Q: What does HSE06+BSE give for Al3GaN4 (Pm-3m)?
A: The reflectivity at 589 nm is 15.55 % and the refractive index at a wavelength of 589 nm is 2.302.

Task: estimate the r2SCAN+rVV10 result for TiNb3S8 (P-3m1, No. 164).
Answer: reflectivity at 589 nm 37.84 %, refractive index at a wavelength of 589 nm 2.140, Im(ñ) at 589 nm 1.978, refractive index at a wavelength of 193 nm 1.652 and Im(ñ) at 193 nm 2.145

Task: estimate the r²SCAN result for Au6InSn (Cmmm, No. 65) (+2.25% shear deformation between [100] and [010]).
Answer: reflectivity at 589 nm 73.77 %, refractive index at a wavelength of 589 nm 1.719, Im(ñ) at 589 nm 4.338 and Im(ñ) at 193 nm 1.759

Task: estimate the PBEsol result for Mg2TeO5 (Cmcm, No. 63).
Answer: reflectivity at 589 nm 10.54 %, Im(ñ) at 589 nm 0.000 and Im(ñ) at 193 nm 0.197

Task: estimate the HSE06+BSE result for Mg2AsN3 (Cmc21, No. 36) (+1.12% shear deformation between [100] and [001]).
Answer: reflectivity at 589 nm 15.08 % and refractive index at a wavelength of 589 nm 2.270

Q: What does PBEsol give for Pb3Se4 (Pbam) (remark: doubtful: it relaxed to a cell whose proportions differ from the given one's by over 8%)?
A: The reflectivity at 589 nm is 41.84 %, the refractive index at a wavelength of 589 nm is 4.222, the Im(ñ) at 589 nm is 1.331, the refractive index at a wavelength of 193 nm is 0.913 and the Im(ñ) at 193 nm is 1.817.

Task: estimate the HSE06 result for Ba3In2O6 (I4/mmm, No. 139).
Answer: reflectivity at 589 nm 11.88 %, refractive index at a wavelength of 589 nm 2.052, Im(ñ) at 589 nm 0.000, refractive index at a wavelength of 193 nm 2.283 and Im(ñ) at 193 nm 0.406

Q: What does r²SCAN give for MgPd3Cu2 (P-3m1, No. 164)?
A: The reflectivity at 589 nm is 63.15 %, the refractive index at a wavelength of 589 nm is 2.363, the Im(ñ) at 589 nm is 3.787 and the Im(ñ) at 193 nm is 1.487.